Calculated properties

r2SCAN predicts that C substituting for O together with added F near the amorphous SiO2/amorphous InGaZnO4 interface (structural model 2) (distance from interface 1 into the amorphous InGaZnO4: 2.0 Å) (remark: one site in one model; a metastable level in HSE06; the glass itself may hold the carrier; includes a wider rearrangement of the stack; the same calculation in HSE06 missed its lab check) has a transition level above valence band of amorphous InGaZnO4 (+2/+1) of 1.20 eV.
HSE06 on r2SCAN geometries predicts that an O atom (bonded to 2 In and 1 Ga; 3.89 Å from the defect) at interstitial H (charge +1; as a hydroxyl; nearest metals Zn at 2.4 Å, In at 2.6 Å, In at 2.7 Å, In at 2.8 Å and In at 2.8 Å) in amorphous InGaZnO4 cooled from the melt at 3 K/ps (remark: such values missed their lab check; a learned potential made the glass) has a quadrupole coupling C_Q of ¹⁷O of 5.86 MHz.
a mean-field microkinetic model on optB88-vdW//rev-vdW-DF2 (worse than guessing on published processes) predicts that thermal ALD of Mo on Mo(110) from Mo(PhEt)2, then O3, then H2 (doses: 10 Pa for 2 s then 100 Pa for 10 s then 100 Pa for 10 s, with 5 s purges, PhEt: ethylbenzene) (remark: this model missed its lab check; the model has no sink for the precursor's carbon, so any that stays limits growth; saturation is unsure, as dense layers rebuild the surface; self-limited growth) has a net Mo growth per cycle (400 °C) of 0.98 atoms/nm².
r2SCAN+rVV10 gives Pr-doped monoclinic ZrO2 (P21/c) with Pr on 6.25% of cation sites and charge-compensating vacancies on 1.56% of O sites (σ = 0, single SQS configuration, Zr30Pr2O63) a mean Born effective charge of Pr of 4.19 e, a mean Born effective charge of Zr of 5.28 e and a mean Born effective charge of O of -2.65 e.
ωB97M-V//ωB97X-D3(BJ) predicts that dissociative electron ionisation of an isolated TiF2(NH2) molecule into TiF(NH2)⁺, atomic fluorine and 2 outgoing electrons (remark: not checked against measurements) has a thermochemical threshold energy at 0 K of 13.45 eV.
PBE0-D3(BJ)//ωB97X-D3(BJ) gives TiCl4 + H2O2 → Ti(OOH)Cl3 + HCl (gas-phase protonolysis) (remark: the same calculation in ωB97M-V missed its lab check on transition metals' reaction enthalpies) a reaction enthalpy at 298 K of -4.4 kJ/mol.
scalar-relativistic r2SCAN gives a pair of neutral Xe and Pt atoms in vacuum (different orbitals for different spins, lowest state found) (remark: spin-contaminated, so the true ground state's may differ) a net number of unpaired spins (0.7 Å apart) of 0.00.
DD-r2SCAN predicts that H at an interstitial site neighboring O at an interstitial site in beta-trisilicon tetranitride (N↑ − N↓ equivalent to 1 μB at q = -2 and 0 μB at q = -3, higher-lying local minimum at q = -2) (remark: one charge is never the lowest (negative U); the pair isn't bound at some charges; such values missed their lab check) has a vertical emission energy if radiative (electron capture at charge -2) of 1.77 eV, a vertical photoionization energy (electron release from charge -3) of 5.13 eV, a vertical emission energy if radiative (hole capture at charge -3) of 1.82 eV and a vertical photoionization energy (hole release from charge -2) of 5.18 eV.
r2SCAN+rVV10 predicts that the reaction Ni* + F* + Hhfac(g) → Ni(hfac)* + HF(g) at a top Ni atom (originally bonded to 5 F) on NiF2 (110) (1.20 nm² supercell) (remark: not checked against measurements) has a reaction energy of the ligand's uptake of -1.00 eV.
DD-PBE0 on HSE06 geometries predicts that N at an interstitial site neighboring N at an interstitial site in 4H-carborundum (4H polytype, charge +1, spin 1/2, about C1 symmetry, nucleus: C with 4 Si at 1.79 to 1.91 Å, 2.79 Å from the atom with the most spin) (remark: this charge is never the stable one) has an isotropic ¹³C hyperfine coupling a of 20.7 MHz, an axial ¹³C hyperfine coupling b (A∥ = a + 2b) of 3.50 MHz and a net spin on the atom (in its Voronoi cell) of 0.032 electrons.
r2SCAN+rVV10 gives trimethylaluminium adsorbed on a full inhibitor layer of (dimethylamino)trimethylsilane (bound by SiMe3(NMe2) → SiC5H14N* + ½ H2; 2.0 per nm²) on clean W(110) surface (surface cell area 1.48 nm²) a shortest distance from the molecule's Al to an inhibitor's C of 2.67 Å, a height of the precursor's Al above the undisturbed layer's top heavy atom of 1.5 Å and a net Bader charge of the adsorbed molecule of -0.01 e.
r2SCAN-D4//ωB97X-D3(BJ) predicts that the reactant complex of the gas-phase ligand exchange Si(CH3)3(N(CH3)2) + SiH2Cl2 → SiCl(CH3)3 + SiH2ClN(CH3)2 (singlet) (remark: not checked against measurements) has an enthalpy at 298 K relative to the separated reactants of -17.5 kJ/mol.
r2SCAN+rVV10 gives a surface Cu atom (bonded to 9 Cu, and to C of the adsorbate; 0.1 Å above the adsorbate-free surface's top heavy atom) beside intact adsorbed CF3 on clean Cu(111) surface (adsorbed at an areal density of 1.14/nm²) a shortest bond length Cu-Cu of 2.53 Å, a longest bond length Cu-Cu of 2.56 Å and a bond length Cu-C (to the adsorbate) of 1.97 Å.
scalar-relativistic ωB97M-V gives a pair of neutral Ca and Lu atoms in vacuum (different orbitals for different spins, lowest state found) (remark: unlike r2SCAN's) a net number of unpaired spins (0.4 Å apart) of 1, a net number of unpaired spins (0.6 Å apart) of 1, a net number of unpaired spins (1.1 Å apart) of 3 and a net number of unpaired spins (2.8 Å apart) of 3.
B2GP-PLYP-D3(BJ)//ωB97X-D3(BJ) gives the gas-phase dissociative ionization e⁻ + TiF4(NMe3) → TiF4⁺ + NMe3 + 2 e⁻ (remark: not checked against measurements) a thermochemical threshold energy at 0 K of 15.44 eV.
HSE06 gives a substitutional Li impurity at the Zn site in zinc telluride (ZnTe) (F-43m, cubic) a distance from the Li atom to its nearest neighbour, Te (charge -1) of 2.61 Å and a displacement of the Li atom from the lattice site (charge -1) of 0.07 Å.
ωB97X-D3(BJ) gives gaseous InF2(OH)⁻ (doublet, anion of: difluoro(hydroxo)indium) a Hirshfeld charge on the In atom of 0.33 e, a Hirshfeld charge on each F atom of -0.46 e, a Hirshfeld charge on the hydroxo ligand of -0.40 e, a Hirshfeld spin population on the In atom of 0.76, a Hirshfeld spin population on each F atom of 0.07 and a Hirshfeld spin population on the hydroxo ligand of 0.11.
HSE06 predicts that an O atom (bonded to 1 Ga at 1.86 Å, 1 Zn at 1.98 Å and 1 In at 2.12 Å; 1.1 Å into the amorphous In3GaZn2O8 from the interface) in a stack of a-Al2O3-coated a-In3GaZn2O8 (remark: one small model of the interface) has an intrinsic-atomic-orbital (IAO) charge of O (ground state) of -0.94 e.
detailed balance with unit sticking on optB88-vdW//rev-vdW-DF2 predicts that NH3 on β-Mo2N(001) with both Mo and N atoms in the terminating layer (remark: the same calculation in rev-vdW-DF2 missed its lab check on binding energies; the program warned about an electronic state) has a log10 of the desorption rate constant in s⁻¹ (200 °C) of 2.5, a log10 of the desorption rate constant in s⁻¹ (300 °C) of 4.7 and a log10 of the desorption rate constant in s⁻¹ (400 °C) of 6.2.
RPBE gives a cluster of 4 Ag atoms on the bare TiN(100) surface (unreacted with the surface) (remark: the same calculation in r2SCAN+rVV10 missed its lab check; a larger cell may hold a lower, longer shape; the program warned about an electronic state) an energy of the heaped or upright form less the flat-lying form of 0.25 eV.
a mean-field microkinetic model on rev-vdW-DF2 (worse than guessing on published processes) predicts that thermal atomic layer deposition of Ir by exposing Ir(111) to (η⁵-C₅H₄Et)Ir(η⁴-1,5-C₈H₁₂), O2 and H2 in that order (doses: 10 Pa for 2 s then 100 Pa for 10 s then 100 Pa for 10 s, with 5 s purges, cod: 1,5-cyclooctadiene) (remark: this model missed its lab check; the model has no sink for the precursor's carbon, so any that stays limits growth; no growth of Ir; that may be false, as this functional puts deposition too far uphill; not yet steady) has a net Ir growth per cycle (100 °C) of 0.00 atoms/nm².
optB88-vdW//r2SCAN+rVV10 gives the reaction [C2H5O]* + Ru(tmm)(CO)3 → [C2H5O]Ru(tmm)(CO)2* + CO (Ru(tmm)(CO)3 = tricarbonyl(trimethylenemethane)ruthenium) at a full inhibitor layer of ethanol (bound by EtOH + OH* → C2H5O* + H2O; 4.7 per nm²), less one molecule per cell, on amorphous Ta2O5 with 4.7 OH/nm² (surface cell area 1.27 nm²) (remark: not checked against measurements; one patch of a glass that a learned potential made; the slab has a lower form) a reaction energy (from the separated reactants to the adsorbed products) of 0.62 eV and a reaction energy (from the separated reactants to the separated products) of 0.83 eV.
r2SCAN predicts that a substitutional Y impurity at the Ti site in anatase (titanium(IV) oxide) (minimum-energy configuration at every charge state) (remark: not checked against measurements) has a relaxation volume (charge -1, Fermi level at the valence band top) of 15.4 Å³, a relaxation volume (charge -1, Fermi level at the conduction band bottom) of 16.0 Å³, a slope of the formation energy with tensile biaxial strain in the (001) plane (charge -1, Fermi level at the valence band top) of -168 meV/% and a slope of the formation energy with tensile strain under uniaxial stress along [100] (charge -1, Fermi level at the valence band top) of -68 meV/%.
r2SCAN predicts that an In atom (neighbours O at 2.08, 2.13, 2.14 and 2.19 Å; nearest metal Zn at 3.09 Å; 1.88 Å from the defect) at an O vacancy (charge +1; the missing O was bonded to 4 In; nearest metals In at 1.9 Å, In at 2.1 Å, In at 2.5 Å, Zn at 2.9 Å and In at 2.9 Å) in amorphous ternary oxide containing indium and zinc in a mole ratio of 1 to 2 (remark: not checked against measurements; a learned potential made the glass; it may ionize in a larger cell; this method's Ga and In couplings were 30 to 70% too small in two measured radicals; the isotropic part lacks core polarization; this form is never the stable one in HSE06) has an isotropic ¹¹⁵In hyperfine coupling of 937 MHz, a principal ¹¹⁵In hyperfine value (smallest in size) of 905 MHz, a principal ¹¹⁵In hyperfine value (middle in size) of 913 MHz and a principal ¹¹⁵In hyperfine value (largest in size) of 993 MHz.
r2SCAN predicts that an O atom (bonded to 1 In and 2 Ga; 3.65 Å from the defect) at an O vacancy holding one H (charge -1; as H on metal; the missing O was bonded to 1 In and 2 Ga; nearest metals Ga at 1.9 Å, In at 2.5 Å, Ga at 2.7 Å, In at 3.0 Å and In at 3.6 Å) in amorphous In-Ga-Zn oxide (In:Ga:Zn = 1:2:1) (remark: such values missed their lab check; a learned potential made the glass; metals trap two of the electrons, and in HSE06 such forms are almost never as stable as charge +1; includes a lasting rearrangement of the glass) has a quadrupole coupling C_Q of ¹⁷O of 6.30 MHz and a field-gradient asymmetry η of 0.41.
HSE06 gives a Sr vacancy in tetragonal strontium titanium oxide (charge -1, spin 1/2, about C1 symmetry, nucleus: Sr with 12 O at 2.63 to 2.88 Å, 2.78 Å from the atom with the most spin) (remark: this charge is never the stable one; some of the distortion may be the host's own; the isotropic part lacks core polarization) a principal ⁸⁷Sr hyperfine value (smallest in size) of 1.19 MHz, a principal ⁸⁷Sr hyperfine value (middle in size) of 1.25 MHz and a principal ⁸⁷Sr hyperfine value (largest in size) of 1.28 MHz.
ωB97M-V//ωB97X-D3(BJ) gives the gas-phase dissociative ionization e⁻ + GaMe3(AsH3) → GaMe3⁺ + AsH3 + 2 e⁻ (remark: not checked against measurements) a thermochemical threshold energy at 0 K of 8.78 eV.
ωB97M-V without VV10//ωB97X-D3(BJ) gives gaseous Ir(dmae) (name: (2-dimethylaminoethoxo)iridium) (remark: not checked against measurements) a mean static electronic polarizability of 16.3 Å³.
PBEsol predicts that a 6-atom Pt nanocluster on the CH3-capped Si(111) surface, one CH3 per top Si atom (lowest-energy geometry found, no chemical reaction with the support) (remark: the same calculation in r2SCAN+rVV10 missed its lab check; a larger cell may hold a lower, longer shape; rests on an intact structure that is metastable against reacting with the surface) has an energy per atom relative to the bulk metal of 2.51 eV and an energy to split into adsorbed clusters of 4 and 2 atoms of 3.57 eV.
r2SCAN+rVV10 gives an unsupported (010) nanosheet comprising 6 cationic layers of orthorhombic Pca21-Hf0.5Zr0.5O2 (polar c axis, layer-by-layer Hf/Zr ordering, 2 adsorbed HCl per face per 27 Å² surface unit cell) (remark: not checked against measurements; sensitive to the arrangement of H; the k-mesh can miss a band edge) an electron affinity (from the bulk band edge, mean of both faces) of 4.16 eV.
HSE06 ΔSCF gives an Al atom (bonded to 2 O at 1.80 to 1.87 Å and 2 N at 1.88 to 1.90 Å; 1.9 Å from the defect's centre; 0.8 Å into the Al0.25Ga0.75N from the interface at the Ga face (0001) of Al0.25Ga0.75N) at an N vacancy (charge +1; 1.5 Å into the Al0.25Ga0.75N from the interface at the Ga face (0001) of Al0.25Ga0.75N) in a stack of Al2O3 on Al0.25Ga0.75N(0001) (remark: atoms' shifts narrowly missed their lab check; one small model of the interface; the glass has partly ordered; includes a wider rearrangement of the stack; atoms move off their sites; the frozen core made Al's shifts 12% off in test molecules) a core-level Al 2p binding-energy shift (relative to the same atom without the defect) of 0.62 eV.
B2GP-PLYP-D3(BJ)//ωB97X-D3(BJ) predicts that the formation of the WS⁺/F⁻ ion pair in electron collisions with free WSF molecules (remark: not checked against measurements; spin-contaminated) has a thermochemical threshold energy at 0 K of 10.12 eV.